| Compound | Space group | Method | Result |
|---|---|---|---|
| Sc2CoSn6 | Cmmm | r²SCAN | electronic density of states N(EF) with SO coupling 0.43 per eV per atom |
| CaSbAsO6 | P-31c | r²SCAN | elastic constant C11 292 GPa; elastic constant C12 126 GPa; elastic constant C13 58.4 GPa; elastic constant C33 131 GPa; elastic constant C44 50.8 GPa; elastic constant C15 16.5 GPa |